Simulation summary

Compound  Symmetry  Case  Method  Remark  Result  experimental value
LaBi2O4I  P4/mmm  neutral iodine vacancy defect, 32-atom cell, from the pure elements  PBEsol  -  defect formation energy 2.39 eV  -
Mg2NiO3  P-3m1  -  MS-PBEl  -  largest spin moment on one atom 1.649 μB  -
Pt2Zn4AlSi  P-6m2  (11-20)-oriented surface, 6.3 Å film  PBEsol  -  calculated band gap 0.00 eV  -
ordered Mg0.2Cd0.8Se  Cm  -  vdW-DF-cx  -  calculated smallest direct gap 0.998 eV  -
Hf3Si2  -  (101) film, about 8 Å thick, with Ti for the outermost Hf  HSE06  -  calculated band gap 0.00 eV  -
RbTaP2O8  C2/m  neutral tantalum interstitial, 36-atom cell, from the pure elements  SevenNet-l3i5 (machine-learned potential)  -  defect formation energy 4.04 eV  -
CsRbCd2P2  P-3m1  (11-20) surface, 4.4 Å film  HSE06  -  electron affinity 0.95 eV  -
Pb3CdSnTe5  Cm  (010)-oriented surface, 4.5 Å film  HSE06  -  mean distance to the nearest neighbour 2.947 Å; distance between the film's outermost nuclei 2.594 Å; shortest distance between two atoms 2.907 Å  -
Zr4Nb2C3N3  C2/m  neutral Nb vacancy, 36-atom cell, from the pure elements  PBEsol  -  defect formation energy 4.45 eV  -
Pb3SnSe2Te2  Cm  (010)-oriented surface, 4.4 Å film  HSE06  -  surface energy 0.16 J/m²  -
MnZn  Pm-3m  -  LDA  -  density of states within about 0.4 eV of the Fermi level 0.641 states/eV per atom; spin polarisation near the Fermi level -50.14 %; largest spin moment on one atom 2.624 μB; magnetocrystalline anisotropy (positive for an easy axis) 0.000 meV/atom; magnetocrystalline anisotropy per volume (positive for an easy axis) 0.000 MJ/m³; orbital moment of the most magnetic element 0.021 μB  magnetic anisotropy constant = 0.0032 MJ/m³ (β1, CsCl type, 293 K, preliminary value); Mn0.50Zn0.50 (alloy, β1, CsCl type, Pm-3m): ordered moment = 3.4 μB (for Mn, canted, total Mn moment, neutron diffraction)
ordered Mg0.125Zn0.875O  R3m  zinc-site cobalt (site 4 of 7), 1 in 21  PBEsol  -  substitution energy 1.91 eV  -
ordered Hf0.5Ti1.5C  P-3m1  neutral antisite titanium on the hafnium sublattice, 36-atom cell  r2SCAN+SOC  -  density of states within about 0.4 eV of the Fermi level 0.764 states/eV per atom  -
2H-tungsten(IV) telluride  -  tungsten-site ruthenium, 25% Ru  LC-ωPBE  -  calculated gap between filled and empty levels 0.000 eV  -
Cr3Al4  I4/mmm  -  PBEsol  -  lowest optical phonon at the zone centre (negative if imaginary) 150.7 cm⁻¹  -
Pd2Au5Zn  Pbam  neutral Au-on-Pd antisite, 32-atom cell, from the pure elements  PBEsol  -  defect formation energy 0.42 eV  -
Sr2AgZn  P4/mmm  neutral zinc vacancy defect, 32-atom cell, from the pure elements  PBEsol  -  defect formation energy 0.48 eV  -
Cr2CoGaO6  R3  cobalt-site nickel, 14.3% Ni  PBEsol  -  lattice constant a 4.916 Å; lattice constant c 13.34 Å; mean distance from the doped site to its 6 nearest neighbours 2.003 Å; change in volume per atom 0.277 %  -
B5N4As  Imm2  boron-site aluminum (next to 3 N), 1 in 25  HSE06  doubtful: the cell isn't fully relaxed  density of states within about 0.4 eV of the Fermi level 0.004 states/eV per atom  -
Sc6Ge2N  Fm-3m  -  SCAN  -  density of states within about 0.4 eV of the Fermi level 0.987 states/eV per atom  -
NaFeF3  Pnma  (100) surface, 5.7 Å film  HSE06  -  calculated band gap 3.23 eV  -
TaIr5  Cmmm  (100)-oriented surface, 3.9 Å film  HSE12s  -  density of states within about 0.2 eV of the Fermi level 0.951 states/eV per atom  -
Zr6Al2P  P-62m  neutral zirconium vacancy defect (11-fold site), 27-atom cell  r2SCAN  -  density of states within about 0.4 eV of the Fermi level 0.849 states/eV per atom  -
Y3ZrAs4  Cmmm  arsenic-site phosphorus (next to 4 Y and 2 Zr), 1 in 16  PET-OMat-S (machine-learned potential)  -  substitution energy -0.25 eV  -